Computed values

[hybrid DFT (HSE06)] Li2ZnSiS4 (I-4), (100) surface, 8.3 Å film: surface energy per unit area = 0.6 J m⁻²
[hybrid DFT (HSE06)] (110) chalcopyrite ZnSnN2 surface, film thickness 10.0 Å: surface energy per unit area = 1.6 J m⁻²
[hybrid DFT (HSE06)] (001) KICl2 surface (C2/c, #15), film thickness 17.3 Å: surface energy per unit area = 0.1 J m⁻²
[WC] (101) ZrNb4Mn5 surface (P4/mmm, #123), film thickness 11.9 Å (remark: doubtful: it includes the strain energy of another functional's geometry): surface energy per unit area = 2.9 J m⁻²
[DFT (PBEsol)] (100) TiPdAu surface (I4mm, #107), film thickness 8.3 Å: surface energy per unit area = 2.3 J m⁻²
[MACE-MPA-0 (machine-learned potential)] (11-20) Sc4C2SSe surface (P-6m2, #187), film thickness 5.2 Å: surface energy per unit area = 1.6 J m⁻²
[r2SCAN+rVV10] ScRu2CoGa4 (R-3m), (11-20) surface, 8.5 Å film (remark: doubtful: it includes the strain energy of another functional's geometry): surface energy per unit area = 1.8 J m⁻²
[BEEF-vdW] Pt3Cu2In (Cmmm), (010) surface, 6.0 Å film (remark: doubtful: it includes the strain energy of another functional's geometry): surface energy per unit area = 1.2 J m⁻²
[DFT (PBEsol)] Mg2Zr2Ti (I4/mmm), (110) surface, 6.4 Å film: surface energy per unit area = 1.5 J m⁻²
[optB88-vdW] (11-20) Hf4AlC2Te surface (P-6m2, #187), film thickness 5.0 Å (remark: doubtful: it includes the strain energy of another functional's geometry): surface energy per unit area = 2.0 J m⁻²
[DFT (PBEsol)] Ti6BP2 (P-62m), (10-10) surface, 11.3 Å film: surface energy per unit area = 2.5 J m⁻²
[PBEsol+D3(BJ)] wurtzite-derived Mg2SbN3 (Cmc21), (100) surface, 15.4 Å film (remark: doubtful: it includes the strain energy of another functional's geometry): surface energy per unit area = 1.7 J m⁻²
[DFT (PBEsol)] (001) HfCoSi surface (Pnma, #62), film thickness 7.0 Å: surface energy per unit area = 2.9 J m⁻²
[WC] BaAu2InSn (P4/nmm), (110) surface, 9.8 Å film (remark: doubtful: it includes the strain energy of another functional's geometry): surface energy per unit area = 0.8 J m⁻²
[hybrid DFT (HSE06)] (110) CdPo surface (F-43m, #216), film thickness 7.1 Å (remark: doubtful: it includes the strain energy of another functional's geometry): surface energy per unit area = 0.2 J m⁻²
[N12] (10-10) Pt3Cu surface (R-3m, #166), film thickness 3.9 Å (remark: doubtful: it includes the strain energy of another functional's geometry): surface energy per unit area = 1.9 J m⁻²
[r2SCAN+rVV10] (10-10) V2Fe3Si surface (P6_3/mmc, #194), film thickness 4.0 Å (remark: doubtful: it includes the strain energy of another functional's geometry): surface energy per unit area = 3.1 J m⁻²
[r2SCAN+rVV10] (10-10) Cs2SnHgBr6 surface (R-3, #148), film thickness 9.2 Å (remark: doubtful: it includes the strain energy of another functional's geometry): surface energy per unit area = 0.2 J m⁻²
[BEEF-vdW] Pb2SnS2Se (P-3m1), (11-20) surface, 8.4 Å film (remark: doubtful: it includes the strain energy of another functional's geometry): surface energy per unit area = 0.2 J m⁻²
[MS0] (10-10) Ti3MoAl2 surface (P-3m1, #164), film thickness 15.4 Å (remark: doubtful: it includes the strain energy of another functional's geometry): surface energy per unit area = 2.4 J m⁻²
[PBEsol+SOC] V3Co7 (C2/m), (100) surface, 6.2 Å film (remark: doubtful: it includes the strain energy of another functional's geometry): surface energy per unit area = 3.0 J m⁻²
[hybrid DFT (HSE06)] Sc2SbSe (Pnma), (100) surface, 6.8 Å film (remark: doubtful: it includes the strain energy of another functional's geometry): surface energy per unit area = 1.2 J m⁻²
[DFT (LDA)] (010) Zr2PtGe surface (P2_1/m, #11), film thickness 7.8 Å (remark: doubtful: it includes the strain energy of another functional's geometry): surface energy per unit area = 2.1 J m⁻²
[DFT (r2SCAN)] FrNa2AsS4 (I-42m), (100) surface, 3.6 Å film: surface energy per unit area = 0.3 J m⁻²
[HSE12s] (100) HfTa4Si3 surface (I4/mcm, #140), film thickness 10.0 Å (remark: doubtful: it includes the strain energy of another functional's geometry): surface energy per unit area = 2.7 J m⁻²
[hybrid DFT (HSE06)] (110) Sc4AgZn5 surface (P4/mmm, #123), film thickness 6.9 Å (remark: doubtful: it includes the strain energy of another functional's geometry): surface energy per unit area = 1.3 J m⁻²
[DFT (r2SCAN)] Fe5Ga (Cmmm), (100) surface, 7.8 Å film: surface energy per unit area = 2.2 J m⁻²
[DFT (PBEsol)] Sc4TiO4Se4 (C2/m), (100) surface, 6.6 Å film: surface energy per unit area = 0.9 J m⁻²
[DFT (r2SCAN)] (111) Hf6In2S surface (Fm-3m, #225), film thickness 10.5 Å: surface energy per unit area = 2.0 J m⁻²
[DFT (LDA)] (110) Pd5Ni surface (P4/mmm, #123), film thickness 5.8 Å (remark: doubtful: it includes the strain energy of another functional's geometry): surface energy per unit area = 2.3 J m⁻²
[SOGGA] Y4Ag (I4/mmm), (101) surface, 10.4 Å film (remark: doubtful: it includes the strain energy of another functional's geometry): surface energy per unit area = 1.3 J m⁻²
[hybrid DFT (HSE06)] TiNi2Al5 (I4/mmm), (100) surface, 5.9 Å film (remark: doubtful: it includes the strain energy of another functional's geometry): surface energy per unit area = 1.9 J m⁻²